Computed values

Formula & Symmetry & System & Functional & Remark & Result \\
\hline
SnSi$_5$C$_4$Ge$_2$ & P3m1, no. 156 & +1% isotropic strain within the (10$\bar{1}$0) plane & GFN1-xTB (tight binding) & - & average DOS within approximately ±0.4 eV of the Fermi level 0.102 states/eV per atom; strain-induced change in total energy 2.556 meV atom⁻¹; avg. in-plane stress (+ = tension) 2.519 GPa \\
NbMoS$_4$ & P$\bar{3}$m1, no. 164 & - & DFT (LDA) & doubtful: the average over energy may be far from the value at the Fermi level itself, and can even change the other way & average DOS within approximately ±0.4 eV of the Fermi level 0.354 states/eV per atom \\
W$_5$MoN$_6$ & P$\bar{6}$m2, no. 187 & +1.5% isotropic strain within the (0001) plane & DFT-PBE & - & average DOS within approximately ±0.4 eV of the Fermi level 0.562 states/eV per atom; strain-induced change in total energy 8.963 meV atom⁻¹; avg. in-plane stress (+ = tension) 9.158 GPa \\
TiMo$_3$S$_8$ & P$\bar{6}$m2, no. 187 & - & TPSS & - & average DOS within approximately ±0.4 eV of the Fermi level 0.127 states/eV per atom \\